Calculated properties

PBEsol predicts that the (100) surface plane of In8Sn3 (C2/m, #12) (film thickness 5.1 Å) has a specific surface energy of 0.46 J/m2.